{"compound": "HgZr2C", "space_group": "P63/mmc", "method": "PBEsol", "total magnetic moment per atom [Bohr magnetons per atom]": 0.00}